PBEsol+U gives MnVRb2F6 [Fm-3m, #225] a largest spin moment on one atom of 4.657 μB.
DFT-HSE06 gives PtCa3Sr [Pm-3m, #221] (remark: doubtful: it includes the strain energy of another functional's geometry) a formation energy of -0.47 eV per atom.
Experimentally, Mn3B4 (Immm) has a band gap of 0 eV (metallic, no gap). r2SCAN+rVV10 gives Mn3B4 [Immm, #71] a calculated band gap of 0.00 eV.
DFT-PBEsol predicts that RhBaO6I [P312, #149] (strained +4.5% in shear between [11-20] and [0001]) has a calculated smallest direct gap of 1.526 eV.